DFT results

PBEsol gives hexagonal AsAu2La2Sn [P-6m2] (-3% biaxial strain in the (0001) plane) a density of states within about 0.2 eV of the Fermi energy of 0.949 states/eV per atom. optB88-vdW predicts that Cu2CdSnO4 [I4mm] (at 5 GPa) has a density of states within about 0.2 eV of the Fermi energy of 0.387 states/eV per atom. PBEsol predicts that orthorhombic Co3Ge2Mn3 [Amm2] has a density of states within about 0.2 eV of the Fermi energy of 1.131 states/eV per atom, a spin polarization near the Fermi level of -11.52 % and a maximum local spin moment of 1.833 Bohr magnetons. revPBE predicts that monoclinic Ge2NbSi2Ti [C2] (+1.6% biaxial strain in the (100) plane) has a density of states within about 0.2 eV of the Fermi energy of 0.315 states/eV per atom. r²SCAN+rVV10 predicts that rhombohedral AlMo [R-3m] has a density of states within about 0.2 eV of the Fermi energy of 0.589 states/eV per atom and an average Fermi velocity of 6.149 10⁵ m/s. r²SCAN+rVV10 predicts that Ti2AgIn [P4mm] (-1% uniaxial strain along [100]) has a density of states within about 0.2 eV of the Fermi energy of 0.881 states/eV per atom and an average Fermi velocity of 2.877 10⁵ m/s. PBE gives monoclinic ordered Sn0.4Si0.6 [Cm] (+1% biaxial strain in the (001) plane) a density of states within about 0.2 eV of the Fermi energy of 0.051 states/eV per atom, a strain energy of 1.815 meV per atom and an average in-plane stress (tensile positive) of 1.125 GPa. PBE predicts that cubic nickel [Fm-3m] has a density of states within about 0.2 eV of the Fermi energy of 1.637 states/eV per atom, an average Fermi velocity of 2.903 10⁵ m/s, a spin polarization near the Fermi level of -79.05 %, a G_VRH of 94.88 GPa, a Young's modulus (Voigt–Reuss–Hill average) of 245.2 GPa and an elastic tensor component C11 of 275.3 GPa. In the lab, it shows a shear modulus of 76 GPa (fcc), a Young's modulus of 210 GPa (fcc) and a C11 of 250 GPa (298 K). PBEsol predicts that tetragonal BePb2SrTi [P4/nmm] (+0.75% biaxial strain in the (001) plane) (remark: doubtful) has a density of states within about 0.2 eV of the Fermi energy of 0.674 states/eV per atom and a maximum local spin moment of 0.861 Bohr magnetons. PBEsol gives monoclinic HfO6RuSr2 [C2/m] (+1% biaxial strain in the (100) plane, other dimensions held) a density of states within about 0.2 eV of the Fermi energy of 0.273 states/eV per atom, a spin polarization near the Fermi level of -94.15 %, a maximum local spin moment of 1.385 Bohr magnetons, a strain energy of 3.275 meV per atom and an average in-plane stress (tensile positive) of 4.416 GPa. PBEsol gives orthorhombic CdInNi2Zr [Cmmm] (+0.5% uniaxial strain along [001]) a density of states within about 0.2 eV of the Fermi energy of 0.607 states/eV per atom. PBEsol gives monoclinic ordered TiSi0.75Ge0.25 [P2/m] (at 10 GPa) a density of states within about 0.2 eV of the Fermi energy of 0.546 states/eV per atom. PBE predicts that tetragonal NNbTa [P4/nmm] has a density of states within about 0.2 eV of the Fermi energy of 0.596 states/eV per atom, a G_VRH of 106.3 GPa, a Young's modulus (Voigt–Reuss–Hill average) of 280.0 GPa, an elastic tensor component C11 of 426.9 GPa, an elastic tensor component C12 of 170.8 GPa and an elastic tensor component C13 of 184.9 GPa. BLYP predicts that cubic ordered Hf0.5Zr0.5Mo2 [F-43m] (at 10 GPa) has a density of states within about 0.2 eV of the Fermi energy of 0.553 states/eV per atom. PW91 gives B2 YRh [Pm-3m] (remark: doubtful) a density of states within about 0.2 eV of the Fermi energy of 0.549 states/eV per atom and an average Fermi velocity of 4.793 10⁵ m/s. PBEsol predicts that tetragonal P2Ru2Y [I4/mmm] has a density of states within about 0.2 eV of the Fermi energy of 0.367 states/eV per atom. LDA gives tetragonal dizirconium silicide [I4/mcm] (+4.5% biaxial strain in the (001) plane, other dimensions held) a density of states within about 0.2 eV of the Fermi energy of 0.500 states/eV per atom. rev-vdW-DF2 gives rhombohedral tetratin triphosphide [R-3m] (+1.5% uniaxial strain along [11-20]) a density of states within about 0.2 eV of the Fermi energy of 0.320 states/eV per atom, a strain energy of 1.485 meV per atom and a tension-positive uniaxial stress of 1.218 GPa. PBEsol predicts that hexagonal Ga3LaPd2 [P6/mmm] (+1.2% biaxial strain in the (10-10) plane) has a density of states within about 0.2 eV of the Fermi energy of 0.402 states/eV per atom, a strain energy of 3.501 meV per atom and an average in-plane stress (tensile positive) of 2.513 GPa. vdW-DF-cx gives Ag3In3SnSb [Pmm2] a density of states within about 0.2 eV of the Fermi energy of 0.367 states/eV per atom. LDA gives hexagonal AlBe [P-6m2] (at 8 GPa) a density of states within about 0.2 eV of the Fermi energy of 0.389 states/eV per atom. r²SCAN+D3(BJ) predicts that tetragonal ordered Sn0.25Ge0.75 [P-4m2] has a density of states within about 0.2 eV of the Fermi energy of 0.026 states/eV per atom. PBEsol predicts that rhombohedral ordered Zr0.5Ti0.5N [R-3m] (-1.6% biaxial strain in the (0001) plane) has a density of states within about 0.2 eV of the Fermi energy of 0.372 states/eV per atom, a strain energy of 7.911 meV per atom and an average in-plane stress (tensile positive) of -7.546 GPa. LDA gives tetragonal FeLiP [P4/nmm] (+1.5% uniaxial strain along [110]) a density of states within about 0.2 eV of the Fermi energy of 0.503 states/eV per atom. r2SCAN predicts that TiTaSi4 [F222] (+4.5% uniaxial strain along [100], other dimensions held) has a density of states within about 0.2 eV of the Fermi energy of 0.249 states/eV per atom, a strain energy of 31.45 meV per atom and a tension-positive uniaxial stress of 14.84 GPa. r2SCAN predicts that hexagonal Al6CuIr [P-6m2] (at 2.5 GPa) has a density of states within about 0.2 eV of the Fermi energy of 0.296 states/eV per atom. PBEsol gives cubic C3NTi4 [Pm-3m] (+3% uniaxial strain along [001]) a density of states within about 0.2 eV of the Fermi energy of 0.225 states/eV per atom, a strain energy of 12.88 meV per atom and a tension-positive uniaxial stress of 13.50 GPa. r2SCAN gives ThCr2Si2-type BaRh2As2 [I4/mmm] (+1% uniaxial strain along [100]) a density of states within about 0.2 eV of the Fermi energy of 0.679 states/eV per atom, a strain energy of 0.816 meV per atom and a tension-positive uniaxial stress of 1.141 GPa. MS2 predicts that orthorhombic CoGeNiSi [Pmc21] (+5.4% shear strain between [001] and [100]) has a density of states within about 0.2 eV of the Fermi energy of 0.301 states/eV per atom. AM05 gives rhombohedral Cu4Ni [R-3m] (+2.4% uniaxial strain along [0001], other dimensions held) a density of states within about 0.2 eV of the Fermi energy of 0.477 states/eV per atom. r2SCAN predicts that LiPt [Pm-3m] has a density of states within about 0.2 eV of the Fermi energy of 0.334 states/eV per atom. PBE gives tetragonal C2GePb3 [I-4m2] (remark: doubtful) a density of states within about 0.2 eV of the Fermi energy of 0.423 states/eV per atom.